DFT results

We ran DFT-PBEsol on Ru at the fcc Cu Σ13(320)[001] STGB (occupying Cu lattice sites, 1.45 solutes per nm²) (remark: the functionals differ on the solute's moment) and found that its magnetic moment of the Ru solute is 0.00 μB.